Simulation summary

crystal & space group & method & total magnetic moment per atom [μB per atom] \\
\hline
tetragonal Ba₂UMnS₂O₄ & I4/mmm & DFT-PBEsol & 0.50 \\